r²SCAN+rVV10 gives Pd2Ba3Sb3 (Cmcm) a per-atom electron population of the occupied Ba(5p) states of 6.0, a Ba 5p-band center vs. EF (occupied states) of -13.48 eV, a per-atom electron population of the occupied Pd(4d) states of 9.5, a Pd 4d-band center vs. EF (occupied states) of -2.52 eV, a per-atom electron population of the occupied Sb(5s) states of 1.7 and a Sb 5s-band center vs. EF (occupied states) of -8.94 eV.
DFT-r2SCAN predicts that GaZrSc2N (P4/mmm) has a per-atom electron population of the occupied Ga(4p) states of 2.7, a Ga 4p-band center vs. EF (occupied states) of -2.35 eV, a per-atom electron population of the occupied N(2p) states of 4.2 and a N 2p-band center vs. EF (occupied states) of -4.94 eV.
r²SCAN+rVV10 predicts that InSr2LiBr6 (R3) has a per-atom electron population of the occupied In(5s) states of 1.9, a centroid of the occupied In 5s PDOS (E_VBM = 0) of -2.26 eV, a per-atom electron population of the occupied In(5p) states of 0.9, a per-atom electron population of the occupied Br(4p) states of 5.7 and a centroid of the occupied Br 4p PDOS (E_VBM = 0) of -2.34 eV.
DFT-r2SCAN gives La4IrGe (P21/m) a per-atom electron population of the occupied Ge(4s) states of 1.4, a Ge 4s-band center vs. EF (occupied states) of -7.90 eV, a per-atom electron population of the occupied Ge(4p) states of 3.0 and a Ge 4p-band center vs. EF (occupied states) of -1.71 eV.
r²SCAN+U gives PuCoCdO6 (P-31c) a per-atom electron population of the occupied Pu(5f) states of 4.7, a centroid of the occupied Pu 5f PDOS (E_VBM = 0) of -2.33 eV, a per-atom electron population of the occupied O(2p) states of 4.6 and a centroid of the occupied O 2p PDOS (E_VBM = 0) of -2.98 eV.
r²SCAN+rVV10 gives C14H14IN3O2 (P-1) a per-atom electron population of the occupied C(2p) states of 2.8, a centroid of the occupied C 2p PDOS (E_VBM = 0) of -5.07 eV, a per-atom electron population of the occupied H(1s) states of 0.7, a centroid of the occupied H 1s PDOS (E_VBM = 0) of -5.55 eV, a per-atom electron population of the occupied O(2p) states of 4.2 and a centroid of the occupied O 2p PDOS (E_VBM = 0) of -4.27 eV.
r²SCAN+rVV10 gives C8H6N2O (P2_1/c) a per-atom electron population of the occupied N(2p) states of 3.5 and a centroid of the occupied N 2p PDOS (E_VBM = 0) of -5.00 eV.
DFT-r2SCAN gives Co9WNb2 (P4/mmm) a per-atom electron population of the occupied Nb(4d) states of 4.4, a Nb 4d-band center vs. EF (occupied states) of -3.31 eV, a per-atom electron population of the occupied W(5d) states of 5.0, a W 5d-band center vs. EF (occupied states) of -3.76 eV, a per-atom electron population of the occupied Co(3d) states of 7.9 and a Co 3d-band center vs. EF (occupied states) of -1.99 eV.